compound  symmetry  case  functional  remark  result
V2GaC  P63/mmc  -  r2SCAN meta-GGA  not checked against measurements  ballistic conductance per unit area across the (0001) plane 0.441 ×10¹⁵ S/m²; ballistic conductance per unit area across the (10-10) plane 0.701 ×10¹⁵ S/m²; ballistic conductance per unit area across the (11-20) plane 0.698 ×10¹⁵ S/m²; ballistic conductance per unit area across the (10-11) plane 0.699 ×10¹⁵ S/m²; direction-averaged specific Sharvin conductance 0.636 ×10¹⁵ S/m²
RhGa3  Cmcm, no. 63  r2SCAN cell and atomic positions, with b > c > a  HSE06 hybrid DFT  -  ballistic conductance per unit area across the (001) plane 0.504 ×10¹⁵ S/m²; ballistic conductance per unit area across the (100) plane 0.380 ×10¹⁵ S/m²; ballistic conductance per unit area across the (010) plane 0.494 ×10¹⁵ S/m²; ballistic conductance per unit area across the (110) plane 0.415 ×10¹⁵ S/m²; ballistic conductance per unit area across the (101) plane 0.410 ×10¹⁵ S/m²; ballistic conductance per unit area across the (011) plane 0.483 ×10¹⁵ S/m²
TlCu2S2  I4/mmm, no. 139  relaxed using the r2SCAN functional  LAK  -  ballistic conductance per unit area across the (001) plane 0.165 ×10¹⁵ S/m²; ballistic conductance per unit area across the (100) plane 0.415 ×10¹⁵ S/m²; ballistic conductance per unit area across the (110) plane 0.396 ×10¹⁵ S/m²; ballistic conductance per unit area across the (101) plane 0.403 ×10¹⁵ S/m²; ballistic conductance per unit area across the (111) plane 0.392 ×10¹⁵ S/m²
Hf4CuP  P4/mcc  r2SCAN structure  DFT (PBEsol)  -  ballistic conductance per unit area across the (001) plane 0.545 ×10¹⁵ S/m²; ballistic conductance per unit area across the (100) plane 0.417 ×10¹⁵ S/m²; ballistic conductance per unit area across the (110) plane 0.418 ×10¹⁵ S/m²; ballistic conductance per unit area across the (101) plane 0.516 ×10¹⁵ S/m²; ballistic conductance per unit area across the (111) plane 0.505 ×10¹⁵ S/m²
cubic Laves phase Al2Y  -  relaxed using the r2SCAN functional  HSE06 hybrid DFT  -  ballistic conductance per unit area across the (001) plane 0.403 ×10¹⁵ S/m²; ballistic conductance per unit area across the (110) plane 0.413 ×10¹⁵ S/m²; ballistic conductance per unit area across the (111) plane 0.408 ×10¹⁵ S/m²
InTe (indium monotelluride)  Fm-3m, no. 225  relaxed using the r2SCAN functional  DFT (PBEsol)  without dispersion, so weakly bound layers or chains may lie too far apart  ballistic conductance per unit area across the (001) plane 0.563 ×10¹⁵ S/m²; ballistic conductance per unit area across the (110) plane 0.637 ×10¹⁵ S/m²; ballistic conductance per unit area across the (111) plane 0.662 ×10¹⁵ S/m²
Pd5SnP  P4/mmm, no. 123  relaxed using the r2SCAN functional  r2SCAN+SOC  -  ballistic conductance per unit area across the (001) plane 0.523 ×10¹⁵ S/m²; ballistic conductance per unit area across the (100) plane 0.485 ×10¹⁵ S/m²; ballistic conductance per unit area across the (110) plane 0.549 ×10¹⁵ S/m²; ballistic conductance per unit area across the (101) plane 0.512 ×10¹⁵ S/m²; ballistic conductance per unit area across the (111) plane 0.533 ×10¹⁵ S/m²
HfSb2 (hafnium diantimonide)  Pnnm, no. 58  r²SCAN meta-GGA geometry, axes labelled b, a, c from longest to shortest  DFT (PBEsol)  -  ballistic conductance per unit area across the (001) plane 0.101 ×10¹⁵ S/m²; ballistic conductance per unit area across the (100) plane 0.0682 ×10¹⁵ S/m²; ballistic conductance per unit area across the (010) plane 0.117 ×10¹⁵ S/m²; ballistic conductance per unit area across the (110) plane 0.0860 ×10¹⁵ S/m²; ballistic conductance per unit area across the (101) plane 0.0984 ×10¹⁵ S/m²; ballistic conductance per unit area across the (011) plane 0.103 ×10¹⁵ S/m²
Y2Al  Pnma, no. 62  r2SCAN cell and atomic positions, with c > a > b  HSE06 hybrid DFT  -  ballistic conductance per unit area across the (001) plane 0.301 ×10¹⁵ S/m²; ballistic conductance per unit area across the (100) plane 0.310 ×10¹⁵ S/m²; ballistic conductance per unit area across the (010) plane 0.244 ×10¹⁵ S/m²; ballistic conductance per unit area across the (110) plane 0.281 ×10¹⁵ S/m²; ballistic conductance per unit area across the (101) plane 0.293 ×10¹⁵ S/m²; ballistic conductance per unit area across the (011) plane 0.267 ×10¹⁵ S/m²
Pd5GaAs  P4/mmm  r2SCAN structure  HSE06 hybrid DFT  -  ballistic conductance per unit area across the (001) plane 0.212 ×10¹⁵ S/m²; ballistic conductance per unit area across the (100) plane 0.182 ×10¹⁵ S/m²; ballistic conductance per unit area across the (110) plane 0.190 ×10¹⁵ S/m²; ballistic conductance per unit area across the (101) plane 0.190 ×10¹⁵ S/m²; ballistic conductance per unit area across the (111) plane 0.187 ×10¹⁵ S/m²
MgZn2-type CsNa2  -  relaxed using the r2SCAN functional  LAK  -  ballistic conductance per unit area across the (0001) plane 0.166 ×10¹⁵ S/m²; ballistic conductance per unit area across the (10-10) plane 0.196 ×10¹⁵ S/m²; ballistic conductance per unit area across the (11-20) plane 0.196 ×10¹⁵ S/m²; ballistic conductance per unit area across the (10-11) plane 0.211 ×10¹⁵ S/m²
LaOs2B2  Fddd, no. 70  structure optimized with r2SCAN, axes chosen so that c > b > a  LAK  -  ballistic conductance per unit area across the (001) plane 0.310 ×10¹⁵ S/m²; ballistic conductance per unit area across the (100) plane 0.192 ×10¹⁵ S/m²; ballistic conductance per unit area across the (010) plane 0.339 ×10¹⁵ S/m²; ballistic conductance per unit area across the (110) plane 0.250 ×10¹⁵ S/m²; ballistic conductance per unit area across the (101) plane 0.257 ×10¹⁵ S/m²; ballistic conductance per unit area across the (011) plane 0.340 ×10¹⁵ S/m²
TiPtSi  Pnma  r2SCAN structure, axes b < a < c  HSE06 hybrid DFT  -  ballistic conductance per unit area across the (001) plane 0.0557 ×10¹⁵ S/m²; ballistic conductance per unit area across the (100) plane 0.0428 ×10¹⁵ S/m²; ballistic conductance per unit area across the (010) plane 0.0643 ×10¹⁵ S/m²; ballistic conductance per unit area across the (110) plane 0.0598 ×10¹⁵ S/m²; ballistic conductance per unit area across the (101) plane 0.0467 ×10¹⁵ S/m²; ballistic conductance per unit area across the (011) plane 0.0628 ×10¹⁵ S/m²
YRu4Sn6  I-42m, no. 121  relaxed using the r2SCAN functional  r2SCAN meta-GGA  -  ballistic conductance per unit area across the (001) plane 0.201 ×10¹⁵ S/m²; ballistic conductance per unit area across the (100) plane 0.182 ×10¹⁵ S/m²; ballistic conductance per unit area across the (110) plane 0.173 ×10¹⁵ S/m²; ballistic conductance per unit area across the (101) plane 0.193 ×10¹⁵ S/m²; ballistic conductance per unit area across the (111) plane 0.187 ×10¹⁵ S/m²
Mo3Se4  R-3  r2SCAN structure  HSE06 hybrid DFT  this method found a gap on its coarse mesh, which may be false  ballistic conductance per unit area across the (0001) plane 0.0470 ×10¹⁵ S/m²; ballistic conductance per unit area across the (10-10) plane 0.0665 ×10¹⁵ S/m²; ballistic conductance per unit area across the (11-20) plane 0.0656 ×10¹⁵ S/m²; ballistic conductance per unit area across the (10-11) plane 0.0563 ×10¹⁵ S/m²
Sr2Cu2O5  Pbam, no. 55  r²SCAN meta-GGA geometry, axes labelled b, a, c from longest to shortest  r2SCAN+SOC  it has a gap, or nearly one, in some functional, so may be no metal  ballistic conductance per unit area across the (111) plane 0.172 ×10¹⁵ S/m²